DFT results

* regular Si-Si bond + H near the SiO2/Si(001) interface (model 3), d_int = 1.6 Å (in Si, from interface #1): hybrid DFT (HSE06) (remark: one site in one model; the passivant doesn't stay bonded at the defect; the defect moves or rebonds away from this site; this method missed its lab check) isotropic HFCC (29Si) of the atom with the largest spin population, charge state 0 -246.7 MHz
* an N vacancy near the interface of SiO2 on Si3N4, 4.6 Å into the amorphous Si3N4 from interface 1, at a site bonded to 3 Si: hybrid DFT (HSE06) (remark: one site in one model; this method missed its lab check) isotropic HFCC (29Si) of the atom with the largest spin population, charge state +2 -412.3 MHz